rutile-type FeF2 by PBE+D3 (remark: D3 may have made this false) → a-axis length 4.686 Å, cell length c 3.345 Å [observed: a = 4.7, c = 3.3 Å (rutile)]